Relaxed structures from a DFT study of an N vacancy near the interface of Al2SiO5 on GaN(0001)

They can include metastable forms and reference structures, such as a clean host or a free molecule. Learned potentials proposed many of the starting structures, and made any amorphous part.

A periodic cell (Al60Ga150H8N149O152Si30, charge -1), relaxed in HSE06:
549
Lattice="11.037 11.47 0 -11.92 11.47 0 0.5053 -0.5656 23.5528" pbc="T T T"
N 4.911 6.335 0.033
N -1.247 7.828 0.034
N 4.092 9.233 0.029
N -8.344 12.405 0.044
N 0.462 1.664 0.068
N 2.686 3.983 0.072
N -3.437 5.538 0.076
N -4.274 8.608 0.059
N 7.234 8.601 0.066
N -10.493 10.134 0.056
N 0.982 10.13 0.054
N -2.114 10.868 0.084
N 9.375 10.866 0.094
N 3.133 12.348 0.076
N 0.018 13.123 0.074
N 2.244 15.411 0.108
N -3.864 17.031 0.094
N -1.642 19.311 0.084
Ga -3.473 12.198 0.5
Ga 8 12.175 0.519
Ga 4.929 12.939 0.511
Ga -6.552 12.99 0.515
Ga 3.182 19.003 0.546
Ga -0.809 3 0.645
Ga 1.379 5.299 0.588
Ga -1.63 5.993 0.59
Ga -4.803 6.821 0.63
Ga 0.539 8.32 0.612
Ga -5.651 9.844 0.575
Ga 5.828 9.801 0.603
Ga -8.673 10.568 0.604
Ga -4.362 15.212 0.56
Ga 7.112 15.188 0.555
Ga -7.435 16.038 0.624
Ga 4.058 15.972 0.588
Ga 0.973 16.755 0.647
Ga -2.059 17.473 0.635
Ga 3.43 7.466 0.664
Ga -2.562 9.072 0.717
Ga 2.807 10.499 0.666
Ga -11.816 11.384 0.73
Ga -0.342 11.366 0.729
Ga 1.799 13.633 0.709
Ga -9.684 13.687 0.691
Ga -1.241 14.464 0.659
Ga -5.255 18.303 0.659
Ga 0.14 19.798 0.673
Ga -2.989 20.548 0.743
N 1.379 5.256 2.544
N -7.861 7.565 2.542
N 0.504 8.337 2.548
N -5.642 9.901 2.537
N 5.918 9.908 2.544
N -3.449 12.161 2.483
N 8.044 12.166 2.496
N 4.956 12.903 2.493
N -6.526 12.964 2.494
N -4.317 15.218 2.527
N 7.145 15.204 2.522
N -0.798 2.977 2.59
N 4.51 4.643 2.595
N -1.677 6.031 2.554
N -4.769 6.813 2.586
N -2.55 9.099 2.634
N 2.827 10.491 2.619
N -8.717 10.633 2.565
N -11.809 11.391 2.645
N -0.333 11.364 2.644
N 1.869 13.617 2.632
N -9.614 13.69 2.615
N -1.224 14.44 2.604
N 4.068 15.96 2.559
N 1 16.749 2.596
N -2.067 17.505 2.588
N -5.119 18.293 2.599
N 0.136 19.803 2.603
N -2.934 20.581 2.655
Ga 1.981 7.084 2.921
Ga 0.54 1.722 3.245
Ga -2.567 2.472 3.177
Ga 2.757 4.047 3.184
Ga -0.351 4.771 3.204
Ga -3.445 5.524 3.175
Ga -6.538 6.284 3.174
Ga -1.218 7.805 3.216
Ga -4.334 8.601 3.201
Ga 7.197 8.606 3.222
Ga -7.402 9.348 3.182
Ga -10.467 10.122 3.243
Ga 1.026 10.075 3.232
Ga -2.124 10.89 3.22
Ga 9.367 10.91 3.236
Ga -5.211 11.684 3.171
Ga 6.29 11.664 3.187
Ga 3.223 12.318 3.212
Ga -8.274 12.418 3.199
Ga -3.012 13.939 3.179
Ga 5.386 14.686 3.17
Ga -6.105 14.778 3.17
Ga 2.318 15.437 3.2
Ga -0.763 16.226 3.224
Ga -3.851 16.996 3.197
Ga 1.45 18.524 3.241
Ga -1.628 19.285 3.244
Ga 4.971 6.544 3.256
Ga 4.233 9.139 3.267
Ga 0.093 13.152 3.257
N 1.931 7.082 5.029
N -2.543 2.473 5.136
N 2.758 3.999 5.146
N -3.43 5.527 5.137
N -6.529 6.29 5.135
N -7.402 9.355 5.146
N -5.196 11.659 5.133
N -2.99 13.935 5.137
N -6.077 14.709 5.129
N 5.397 14.699 5.13
N 0.549 1.706 5.193
N -0.326 4.771 5.151
N 4.987 6.288 5.212
N -1.202 7.827 5.165
N -4.319 8.597 5.156
N 7.183 8.603 5.181
N 4.102 9.38 5.232
N -10.48 10.126 5.191
N 1 10.122 5.181
N -2.11 10.89 5.167
N 9.381 10.9 5.183
N 6.298 11.662 5.151
N -8.282 12.41 5.159
N 3.2 12.399 5.168
N 0.103 13.161 5.203
N 2.31 15.453 5.159
N -0.763 16.225 5.17
N -3.85 16.997 5.159
N 1.437 18.531 5.186
N -1.635 19.301 5.192
Ga 1.459 5.316 5.724
Ga 0.109 -0.078 5.829
Ga 2.32 2.228 5.802
Ga -0.777 2.992 5.78
Ga -3.875 3.74 5.763
Ga 4.522 4.518 5.775
Ga -1.655 6.04 5.762
Ga -4.766 6.802 5.761
Ga 6.739 6.809 5.797
Ga -7.827 7.571 5.796
Ga 3.66 7.575 5.789
Ga 0.599 8.318 5.757
Ga -2.542 9.097 5.782
Ga 8.945 9.107 5.806
Ga -5.642 9.872 5.784
Ga 5.858 9.878 5.822
Ga -8.714 10.629 5.819
Ga 2.766 10.619 5.828
Ga -0.337 11.369 5.821
Ga -3.431 12.161 5.79
Ga 8.057 12.171 5.801
Ga -6.52 12.936 5.773
Ga 4.959 12.922 5.786
Ga 1.879 13.672 5.809
Ga -1.225 14.443 5.788
Ga -4.314 15.213 5.77
Ga 4.076 15.978 5.772
Ga 1.003 16.738 5.796
Ga -2.085 17.507 5.785
Ga 0.128 19.816 5.831
N -0.772 2.985 7.732
N -3.872 3.737 7.719
N 4.511 4.511 7.734
N 1.447 5.292 7.698
N -1.645 6.041 7.707
N -4.77 6.801 7.715
N 6.727 6.807 7.747
N -7.826 7.568 7.743
N 3.65 7.567 7.748
N 0.583 8.351 7.736
N -2.542 9.096 7.739
N -5.646 9.873 7.74
N -3.418 12.16 7.741
N -6.529 12.937 7.725
N 4.948 12.935 7.737
N -1.216 14.447 7.741
N -4.311 15.207 7.727
N 4.068 15.984 7.726
N 1.004 16.747 7.745
N -2.075 17.511 7.73
N 0.1 -0.087 7.796
N 2.313 2.213 7.776
N 8.947 9.102 7.762
N 5.849 9.877 7.775
N -8.722 10.623 7.786
N 2.751 10.622 7.799
N -0.348 11.373 7.789
N 8.067 12.167 7.752
N 1.871 13.676 7.782
N 0.138 19.833 7.785
Ga -0.309 4.772 8.328
Ga -3.42 5.538 8.297
Ga -1.188 7.827 8.332
Ga -5.198 11.67 8.339
Ga -3.855 17.005 8.316
Ga 0.533 1.706 8.386
Ga -2.531 2.484 8.37
Ga 2.754 4.02 8.372
Ga -6.527 6.284 8.396
Ga 4.953 6.287 8.392
Ga 1.897 7.063 8.374
Ga -4.316 8.583 8.351
Ga 7.173 8.588 8.381
Ga -7.401 9.333 8.422
Ga 4.079 9.331 8.421
Ga -2.123 10.869 8.413
Ga 9.361 10.878 8.427
Ga 6.288 11.675 8.357
Ga -8.272 12.403 8.402
Ga 3.205 12.394 8.413
Ga 0.09 13.164 8.386
Ga -2.978 13.945 8.371
Ga -6.091 14.722 8.362
Ga 5.388 14.721 8.361
Ga 2.319 15.475 8.389
Ga -0.757 16.229 8.357
Ga 1.457 18.531 8.387
Ga -1.634 19.298 8.367
Ga -10.479 10.145 8.47
Ga 0.995 10.129 8.451
N -3.399 5.551 10.225
N -3.836 17.017 10.242
N -2.519 2.5 10.332
N 2.743 4.013 10.349
N -0.301 4.762 10.286
N 1.9 7.058 10.31
N -1.162 7.815 10.274
N -4.33 8.571 10.294
N 7.155 8.574 10.322
N -5.203 11.7 10.265
N 6.279 11.706 10.281
N -2.964 13.963 10.333
N -6.098 14.738 10.311
N 5.38 14.741 10.309
N -0.744 16.225 10.309
N 1.46 18.527 10.321
N -1.604 19.284 10.304
N 0.512 1.699 10.353
N -6.534 6.262 10.356
N 4.948 6.262 10.358
N -7.403 9.302 10.377
N 4.079 9.302 10.381
N -2.164 10.862 10.394
N 9.318 10.867 10.407
N -8.274 12.392 10.375
N 3.204 12.39 10.384
N 0.069 13.164 10.354
N 2.305 15.477 10.359
N -10.494 10.176 10.487
N 0.982 10.171 10.474
Ga -3.873 3.799 10.846
Ga -1.639 6.043 10.83
Ga 2.295 2.213 10.877
Ga 1.436 5.308 10.947
Ga -4.753 6.78 10.879
Ga 6.726 6.778 10.888
Ga 0.586 8.325 10.93
Ga -5.627 9.887 10.891
Ga 5.851 9.89 10.903
Ga -6.509 12.941 10.934
Ga 4.967 12.943 10.939
Ga 1.852 13.677 10.883
Ga -4.315 15.264 10.854
Ga -2.08 17.511 10.851
Ga 0.148 19.797 10.943
Ga -0.767 3.017 10.963
Ga 4.502 4.511 11.032
Ga -2.557 9.018 10.981
Ga 8.923 9.026 11.007
Ga -0.428 11.407 11.035
Ga 11.051 11.416 11.045
Ga -3.474 12.187 10.954
Ga 8.008 12.196 10.964
Ga -1.212 14.476 10.971
Ga 4.063 15.98 11.04
Ga 0.998 16.773 10.955
Ga -7.835 7.525 11.106
Ga 3.642 7.524 11.1
Ga -8.657 10.599 11.105
Ga 2.818 10.592 11.104
H -2.434 8.658 12.467
H -2.859 20.146 12.493
O -5.48 10.342 12.606
O 5.998 10.352 12.618
O 2.24 2.095 12.74
O -3.903 3.835 12.695
O -1.682 5.674 12.678
O -4.627 6.407 12.666
O 0.949 8.19 12.742
O 1.791 13.568 12.745
O -4.34 15.299 12.703
O -2.12 17.142 12.697
O -5.066 17.876 12.676
O 1.181 5.46 12.849
O -3.573 12.557 12.825
O 7.907 12.57 12.834
O -6.459 13.294 12.796
O 5.012 13.301 12.798
O 0.515 19.656 12.755
O -0.394 0.39 12.9
O -0.365 3.168 12.873
O 4.162 4.162 12.909
O 3.556 7.076 12.878
O -8.188 10.459 12.877
O 3.286 10.456 12.878
O -0.834 11.85 12.892
O -0.811 14.631 12.879
O 3.716 15.637 12.912
O 0.745 16.928 12.856
O 3.119 18.55 12.884
Al -4.803 13.734 13.414
Al 6.668 13.744 13.412
Al 0.62 1.787 13.507
Al -0.341 4.84 13.478
Al -3.276 5.432 13.49
Al 0.175 13.249 13.51
Al -0.775 16.304 13.483
Al -3.719 16.902 13.498
Al -8.05 13.714 13.595
Al 3.421 13.714 13.601
Al 2.153 6.649 13.781
Al 1.71 18.128 13.785
Al -2.415 11.656 13.875
Al 9.062 11.674 13.891
O -3.335 10.092 13.985
O 8.143 10.108 14.003
Si -5.02 10.074 14.086
Si 6.457 10.085 14.098
Si 0.551 8.817 14.174
Si 0.112 20.29 14.184
Al -5.115 7.038 14.269
Al 6.368 7.044 14.278
Si 4.279 4.766 14.438
O -10.138 10.199 14.447
O 1.335 10.197 14.446
Si -8.609 10.805 14.374
Si 2.865 10.803 14.376
Si 3.833 16.238 14.442
O -0.983 8.883 14.473
O -1.422 20.363 14.48
O -3.342 7.036 14.603
O -5.522 8.643 14.61
O 5.962 8.65 14.617
O -8.458 12.373 14.644
O 3.005 12.372 14.644
O -3.779 18.515 14.609
O 5.557 5.608 14.83
Al -2.643 8.637 14.835
Al 8.836 8.647 14.842
O 5.116 17.074 14.83
O -2.71 4.485 14.863
O -3.167 15.96 14.878
O 2.95 5.504 15.09
O 1.157 7.535 15.062
O -4.794 13.859 15.088
O 6.655 13.885 15.083
O -7.82 14.722 15.127
O 3.642 14.727 15.131
O 2.51 16.986 15.097
O 0.711 19.006 15.074
O 0.788 1.714 15.178
O -5.431 11.171 15.164
O 6.041 11.182 15.172
O 0.333 13.186 15.183
O -0.287 5.257 15.254
O -0.726 16.718 15.258
O -2.203 12.217 15.458
O 9.272 12.242 15.472
O -7.921 10.285 15.831
O 3.554 10.289 15.834
Si -1.71 4.761 16.023
Si -2.151 16.229 16.025
Al 0.104 6.759 16.422
O -2.879 9.257 16.393
O 8.612 9.253 16.409
Al -0.343 18.228 16.431
Al 1.074 0.841 16.575
Al -6.302 11.086 16.646
Al 0.628 12.304 16.573
Si -5.235 13.9 16.581
Si 6.22 13.902 16.578
Al 5.176 11.094 16.658
Al -8.265 13.859 16.732
Al 3.186 13.872 16.74
O -6.598 12.978 16.834
O 4.853 12.988 16.831
O -1.816 14.842 16.845
O -1.372 3.379 16.851
O -10.699 10.593 16.882
O 0.775 10.591 16.879
O 1.751 3.517 16.967
Al 2.773 5.034 16.961
O -1.782 6.111 16.955
Al -2.432 12.803 17.011
Al 9.034 12.827 17.029
O 1.321 14.983 16.959
Al 2.333 16.513 16.963
O -2.212 17.582 16.954
O -5.326 15.348 17.224
O 6.15 15.347 17.235
O -9.217 12.457 17.293
O 2.249 12.459 17.302
O 1.465 6.185 17.404
O -0.313 8.164 17.371
Al -8.82 10.64 17.379
Al 2.66 10.644 17.383
O 1.021 17.655 17.416
O -0.753 19.634 17.384
O -4.136 13.084 17.546
O 7.307 13.054 17.523
Al 0.223 3.241 17.705
O 4.001 3.869 17.738
O 3.889 6.583 17.685
O 6.719 6.757 17.716
Al -0.217 14.712 17.687
O 3.555 15.352 17.746
O 3.444 18.073 17.697
O -4.773 6.76 17.754
Si -3.335 9.694 17.821
Si 8.139 9.7 17.828
O -4.944 10.134 17.774
O 6.532 10.137 17.772
O -0.172 1.387 17.875
O -0.622 12.857 17.874
Si 0.4 9.426 17.96
Si -0.043 20.902 17.966
Al -3.049 6.712 18.236
O -9.451 9.054 18.187
O 2.031 9.054 18.174
O -7.267 10.797 18.203
O 4.211 10.803 18.213
O -2.551 11.181 18.227
O 8.919 11.188 18.238
Al -3.488 18.196 18.221
Al 2.42 7.323 18.434
Si -6.166 6.886 18.532
Si 5.328 6.882 18.504
Al 1.969 18.792 18.454
Al -6.371 15.55 18.595
Al 5.104 15.54 18.606
O -3.028 8.432 18.79
O 8.446 8.435 18.802
O -0.609 15.563 19.145
O -0.178 4.057 19.182
O 4.977 8.294 19.214
Al 5.428 10.036 19.225
Al -6.047 10.053 19.219
O -0.232 10.193 19.196
O -0.676 21.672 19.198
O -2.66 5.274 19.26
O -6.517 8.298 19.266
Al -1.171 11.613 19.255
Al 10.303 11.623 19.253
O -3.082 16.778 19.271
O -2.331 2.5 19.398
Al -4.396 13.213 19.411
Al 7.075 13.172 19.393
O 5.388 5.583 19.539
O -2.766 14.015 19.478
O 5.735 14.267 19.646
O 4.917 17.045 19.559
Si -1.743 4.042 19.655
O -5.73 14.306 19.656
Si -2.152 15.557 19.663
O 2.018 6.968 20.028
O 6.617 11.527 19.994
O -4.851 11.567 19.988
O 1.617 18.412 20.052
O -0.806 0.885 20.911
O -1.244 12.368 20.904
O -6.154 10.019 21.079
O 5.334 9.976 21.101
O 2.289 4.717 21.243
O 1.406 2.555 21.308
O -1.407 3.754 21.279
O -2.144 7.351 21.28
O -10.192 11.087 21.317
O 1.276 11.074 21.315
O 7.211 13.443 21.335
O 0.964 14.026 21.333
O -1.786 15.289 21.292
O 1.872 16.183 21.337
O -2.536 18.762 21.325
O 0.114 5.966 21.366
Si 2.415 6.344 21.444
O -5.164 7.492 21.364
O 6.334 7.499 21.38
O -8.573 9.028 21.375
O 2.922 9.032 21.391
O 8.025 9.832 21.353
O -3.481 9.857 21.352
O -4.275 13.47 21.366
O -7.328 14.08 21.42
O 4.149 14.066 21.425
Al 0.418 4.222 21.531
Al -5.843 5.867 21.523
Al 5.64 5.892 21.547
O 4.036 6.669 21.464
O 0.228 8.615 21.466
Si -4.758 10.808 21.49
Si 6.732 10.763 21.496
Al -2.494 13.62 21.538
Si -5.706 14.418 21.542
Si 5.778 14.388 21.519
O 6.212 15.935 21.508
O -5.269 15.965 21.542
O -0.14 17.499 21.5
Si 1.945 17.816 21.508
O 3.581 18.144 21.518
O -0.222 20.112 21.472
Al -2.062 2.101 21.564
Al -6.893 8.431 21.553
Al 4.583 8.417 21.638
Al 0.018 15.695 21.614
Al -3.595 8.147 21.72
Al 7.919 8.122 21.73
Al 0.823 0.986 21.768
Al 3.03 3.217 21.782
Si -0.654 7.29 21.825
Si -9.973 9.585 21.837
Si 1.506 9.569 21.836
Al 0.378 12.446 21.772
Al 2.595 14.659 21.817
Si -1.053 18.781 21.885
H -2.98 4.978 22.611
H -1.597 10.224 22.62
H 9.883 10.223 22.63
H -7.882 11.845 22.579
H 3.577 11.753 22.611
H -3.394 16.484 22.629
N 2.182 6.51 23.22
N -4.767 11.14 23.262
N 6.718 11.102 23.264
N -2.035 1.909 23.448
N -2.464 13.407 23.436
N 5.857 14.138 23.422
N -5.631 14.187 23.446
N 1.862 17.984 23.389
N 0.175 4.153 23.482
N -6.868 8.742 23.51
N -0.238 15.636 23.539
N 5.012 17.178 23.542
